Calculated properties

Ba6Bi2PN (space group P21/c)
functional: r2SCAN+rVV10
field gradient Vzz (Bi): 10.8 ×10²¹ V/m²
field gradient's asymmetry (Bi): 0.92
quadrupole coupling size (Bi): 110 MHz
highest NQR line (Bi): 17.0 MHz
field gradient Vzz (P): 0.66 ×10²¹ V/m²
field gradient's asymmetry (P): 0.43

Ca3Zn2Si4 (space group C2/m)
functional: r2SCAN
field gradient Vzz (Zn): 8.28 ×10²¹ V/m²
field gradient's asymmetry (Zn): 0.18
quadrupole coupling size (Zn): 24.4 MHz
highest NQR line (Zn): 7.28 MHz

TiTaCrRh (space group P4mm)
functional: r2SCAN
colour CIELAB (L*): 81
colour CIELAB (a*): -2
colour CIELAB (b*): 6
colour CIELAB (C*): 6

Zr3O2 (space group R-3c)
functional: r2SCAN
quadrupole coupling size (O): 0.877 MHz
highest NQR line (O): 0.263 MHz